Simulation summary

Q: What does r²SCAN give for tetragonal GaO36Ti17 (I-4m2)?
A: The formation energy is -3.2 eV per atom.

Task: estimate the r²SCAN result for tetragonal Ba3HfO5 (I4/mcm).
Answer: formation energy -3.1 eV per atom